With r2SCAN meta-GGA, we obtain for a Zn_i center in diamond cubic silicon (space group #227) (most stable geometry for each charge state) an isotropic elastic dipole in charge state +2 with the Fermi level at the VBM (positive for lattice expansion) of 6.4 eV.